Simulation summary

monoclinic MgCdZnO₃ in Cm, +1% uniaxial strain along [001]; MACE-MPA-0+D3(BJ) (machine-learned potential); V/N: 13.4 Å3/atom